ThCrO4 (I41/amd) by r²SCAN+U+rVV10 => ρ 6.70 g/cc, formation energy with respect to competing phases 120 meV per atom
La3CaCI3 (P-31m) by r²SCAN+rVV10 => ρ 5.61 g/cc, cohesive energy 4.46 eV atom⁻¹, D(EF) 0.432 per eV per atom